Simulation summary

When Be on Mg's site in rutile MgF2 in P42/mnm is calculated with DD-RSH-CAM, the minimum Be–F interatomic distance in charge state +1 is 1.53 angstrom, the displacement of Be from the lattice site in charge state +1 is 0.45 angstrom, the minimum Be–F interatomic distance in charge state 0 is 1.79 angstrom and the displacement of Be from the lattice site in charge state 0 is 0.02 angstrom.